| Compound | Space group | System | experimental value | Functional | Result |
|---|---|---|---|---|---|
| CdCuMgPbTe4 | P2/m | - | - | r2SCAN | density 6.642 g/cm³; mean distance to the nearest neighbour 2.830 Å; lattice constant a 7.645 Å; lattice constant b 4.151 Å; lattice constant c 7.772 Å; β of the conventional cell 111.5 ° |
| Cu3GaHf2 | R-3m | - | - | r2SCAN | density 11.28 g/cm³; mean distance to the nearest neighbour 2.665 Å; lattice constant a 5.053 Å; lattice constant c 12.33 Å; mean distance from the Hf site to its 16 nearest neighbours 2.992 Å |
| P4Sr | P2_1/c | - | - | HSE06 | density 2.774 g/cm³; mean distance to the nearest neighbour 2.331 Å; lattice constant a 6.076 Å; lattice constant b 5.317 Å; lattice constant c 7.897 Å; β of the conventional cell 96.97 ° |
| RuPt3 | Cmmm | - | - | r2SCAN | density 19.20 g/cm³; mean distance to the nearest neighbour 2.750 Å; lattice constant a 5.508 Å; lattice constant b 7.836 Å; lattice constant c 2.750 Å; mean distance from the Pt site to its 12 nearest neighbours 2.758 Å |
| CsPSO2 | Immm | - | - | HSE06 | density 2.813 g/cm³; mean distance to the nearest neighbour 1.992 Å; lattice constant a 7.079 Å; lattice constant c 8.927 Å; mean distance from S to its nearest neighbour 2.132 Å; mean distance from O to its nearest neighbour 1.489 Å |
| CuP2Si | P-4m2 | - | - | r2SCAN | density 3.627 g/cm³; mean distance to the nearest neighbour 2.257 Å; lattice constant a 3.533 Å; lattice constant c 5.634 Å; mean distance from the Cu site to its 4 nearest neighbours 2.264 Å |
| AlAuTe4Zn2 | I-42m | - | - | r2SCAN | density 6.132 g/cm³; mean distance to the nearest neighbour 2.652 Å; lattice constant a 6.188 Å; lattice constant c 12.23 Å; mean distance from the Au site to its 4 nearest neighbours 2.735 Å |
| MoP | Cmcm | - | MoP (P-6m2): density = 7.34 g/cm³ | r2SCAN | density 7.529 g/cm³; mean distance to the nearest neighbour 2.393 Å; lattice constant a 3.148 Å; lattice constant b 8.493 Å; lattice constant c 4.189 Å; mean distance from the P site to its 2 nearest neighbours 2.412 Å |
| B2CaO6Y | R-3 | - | - | r2SCAN | density 3.334 g/cm³; mean distance to the nearest neighbour 1.558 Å; lattice constant a 5.008 Å; lattice constant c 16.97 Å; mean distance from the Ca site to its 6 nearest neighbours 2.367 Å |
| C2NaS2 | C2/m | - | - | r2SCAN | density 1.831 g/cm³; mean distance to the nearest neighbour 1.830 Å; lattice constant a 7.296 Å; lattice constant b 12.59 Å; lattice constant c 5.337 Å; β of the conventional cell 124.6 ° |
| Br3I2In4Tl | C2/m | - | - | r2SCAN | density 4.920 g/cm³; mean distance to the nearest neighbour 3.224 Å; lattice constant a 17.06 Å; lattice constant b 4.744 Å; lattice constant c 11.98 Å; β of the conventional cell 126.3 ° |
| As5BGa3In | R3m | - | - | r2SCAN | density 5.340 g/cm³; mean distance to the nearest neighbour 2.363 Å; lattice constant a 3.954 Å; lattice constant c 48.88 Å; mean distance from the As site to its first shell of neighbours 2.432 Å |
| MgPPt | P-6m2 | - | - | r2SCAN | density 8.164 g/cm³; mean distance to the nearest neighbour 2.519 Å; lattice constant a 3.986 Å; lattice constant c 3.700 Å; mean distance from the Pt site to its 3 nearest neighbours 2.302 Å |
| Al2MoNi | Fm-3m | under biaxial strain of +2% in the (001) plane | - | PBEsol | density 6.384 g/cm³; mean distance to the nearest neighbour 2.603 Å; shortest distance from Mo to its first shell of neighbours 2.603 Å; longest distance from Mo to its first shell of neighbours 2.603 Å; strain normal to the (001) plane -2.149 % |
| Cu3Te2 | P4mm | - | - | r2SCAN | density 7.549 g/cm³; mean distance to the nearest neighbour 2.620 Å; lattice constant a 4.058 Å; lattice constant c 5.957 Å; mean distance from the Cu site to its first shell of neighbours 2.731 Å |
| Cd4MgS4Se | R3m | - | - | HSE06 | density 4.420 g/cm³; mean distance to the nearest neighbour 2.530 Å; lattice constant a 4.166 Å; lattice constant c 51.07 Å; mean distance from the Mg site to its 4 nearest neighbours 2.492 Å |